DFT results

We ran rev-vdW-DF2 on anti-aligned bilayer PtSe2 under interlayer sliding (initial stacking AbC AcB, final stacking AbC BaC) (out-of-plane pressure of 8 GPa, stacking labeled bottom to top, anions in uppercase) (remark: not checked against measurements) and found that its lattice constant (fixed at the lone layer's) is 3.713 Å, its change in the electrostatic potential step (vacuum above minus below) is -278.0 mV, its switchable 2D polarization (half the magnitude of the change in the vertical dipole per area) is 1.231 pC/m, its 2D elastic constant C11 of one layer is 71.7 N/m and its 2D elastic constant C12 of one layer is 19.9 N/m.

We ran LAK + Boltzmann transport with a constant relaxation time on SrPd4B [Pnma] (r2SCAN structure, axes b < a < c) (remark: the same calculation in r2SCAN missed its lab check on Hall coefficients for a constant mean free path; the mean Hall coefficient's sign depends on the scattering that is assumed; so anisotropic that a polycrystal's value can lie far from the mean) and found that its ordinary weak-field Hall coefficient at 295 K (negative if electron-like) (field along a) is 3.76 ×10⁻¹⁰ m³/C, its ordinary weak-field Hall coefficient at 295 K (negative if electron-like) (field along b) is -5.84 ×10⁻¹⁰ m³/C, its ordinary weak-field Hall coefficient at 295 K (negative if electron-like) (field along c) is -9.39 ×10⁻¹⁰ m³/C and its ordinary weak-field Hall coefficient at 295 K (negative if electron-like) (averaged over directions) is -3.82 ×10⁻¹⁰ m³/C.